Simulation summary

According to HSE, In2Ga3P2Sb3 (R3m) (using the In2Ga3P2As3 cell parameters) has a density of states within about 0.2 eV of the Fermi energy of 0.026 states/eV per atom.
At the HISS level, intermetallic LaScNi2Sn2 (P-3m1) shows a density of states within about 0.2 eV of the Fermi energy of 0.296 states/eV per atom.
At the mTASK level, CsCl-type PdCu shows a density of states within about 0.2 eV of the Fermi energy of 0.821 states/eV per atom and a ⟨v_F⟩ of 3.597 10⁵ m/s.
At the r²SCAN+D3(BJ)-ATM level, Si2CGe (P-4m2) (at 7.5 GPa) shows a density of states within about 0.2 eV of the Fermi energy of 0.156 states/eV per atom and a ⟨v_F⟩ of 4.886 10⁵ m/s.
According to rSCAN, MgBeSbH (P3m1) has a density of states within about 0.2 eV of the Fermi energy of 0.109 states/eV per atom.
According to r²SCAN, TaMoGe2Si2 (Amm2) has a density of states within about 0.2 eV of the Fermi energy of 0.263 states/eV per atom.
According to GGA-PBEsol, Rh3Ag2Sb (P-3m1) (-1.2% biaxial strain in the (0001) plane) has a density of states within about 0.2 eV of the Fermi energy of 0.859 states/eV per atom, a ΔE vs. the undeformed cell of 5.223 meV/atom and a direction-averaged in-plane stress σ_ip (positive for tension) of -4.591 GPa.
According to r²SCAN, W3N (tungsten nitride) (P6322) has a density of states within about 0.2 eV of the Fermi energy of 0.481 states/eV per atom.
At the LDA level, Ge2S2SeTe (P3m1) (using the Sn2S2SeTe cell parameters) shows a density of states within about 0.2 eV of the Fermi energy of 0.730 states/eV per atom.
According to GGA-PBEsol, ZrTiNb2N2 (Pm) has a density of states within about 0.2 eV of the Fermi energy of 0.427 states/eV per atom, an isotropic shear modulus μ (Hill approximation) of 119.5 GPa, a Young's modulus E in the Hill approximation of 304.5 GPa, a Drude plasma energy ħω_p averaged over directions of 2.836 eV, a bulk resistivity × MFP, directional mean of 20.90 10⁻¹⁶ Ω m² and a Poisson's ratio ν_H in the Hill approximation of 0.274.
At the HSE level, CaLuNi2As2 (P-3m1) shows a density of states within about 0.2 eV of the Fermi energy of 0.196 states/eV per atom.
According to r²SCAN+D3(BJ)-ATM, Lu2TeS (R3m) (using the Sc2TeS cell parameters) has a density of states within about 0.2 eV of the Fermi energy of 0.116 states/eV per atom.
According to optB88-vdW, LaYRhGe (lanthanum yttrium rhodium germanide) (Amm2) has a density of states within about 0.2 eV of the Fermi energy of 0.737 states/eV per atom and a ⟨v_F⟩ of 2.994 10⁵ m/s.
According to HSEsol, YTiNb2Ge2 (yttrium titanium niobium germanide) (P4mm) has a density of states within about 0.2 eV of the Fermi energy of 0.556 states/eV per atom.
According to revTPSS, FeCo2AlC (iron cobalt aluminum carbide) (P4/mmm) (biaxial ε_∥ = +2%, (100) plane) has a density of states within about 0.2 eV of the Fermi energy of 0.566 states/eV per atom, a DOS spin polarization near E_F of 7.18 % and a max. atomic spin moment m_s of 0.717 μB.
According to OFR2, Sr2Ag (Pnnm) (at 1 GPa) has a density of states within about 0.2 eV of the Fermi energy of 0.722 states/eV per atom.
At the HSE12+SOC level, intermetallic Mg2AuGa3 (Pmm2) (remark: doubtful: the k-mesh, or the interpolation on it, may be too coarse) shows a density of states within about 0.2 eV of the Fermi energy of 0.206 states/eV per atom.
According to LDA, body-centered cubic vanadium metal (body-centred cubic before optimization) has a density of states within about 0.2 eV of the Fermi energy of 1.697 states/eV per atom and a ⟨v_F⟩ of 4.207 10⁵ m/s.
At the r²SCAN-L level, L12 PdCu3 (at 3 GPa) shows a density of states within about 0.2 eV of the Fermi energy of 0.378 states/eV per atom and a ⟨v_F⟩ of 7.014 10⁵ m/s.
According to LDA, Ba4O3F (Pm-3m) has a density of states within about 0.2 eV of the Fermi energy of 0.210 states/eV per atom, an isotropic shear modulus μ (Hill approximation) of 42.48 GPa, a Young's modulus E in the Hill approximation of 110.0 GPa, a C11 of 180.4 GPa, a C12 of 43.26 GPa and a C44 of 30.52 GPa.
At the HSE level, CoAlSb (F-43m) shows a density of states within about 0.2 eV of the Fermi energy of 0.343 states/eV per atom and a ⟨v_F⟩ of 8.394 10⁵ m/s.
At the rev-vdW-DF2 level, PdCd (Pnma) shows a density of states within about 0.2 eV of the Fermi energy of 0.404 states/eV per atom.
At the HSE level, Ta3CN2 (Amm2) shows a density of states within about 0.2 eV of the Fermi energy of 0.167 states/eV per atom.
At the SCAN+rVV10 level, intermetallic RuCo2Ni2 (R-3m) (biaxial ε_∥ = -0.8%, (0001) plane) shows a density of states within about 0.2 eV of the Fermi energy of 1.036 states/eV per atom, a DOS spin polarization near E_F of -38.39 % and a max. atomic spin moment m_s of 1.909 μB.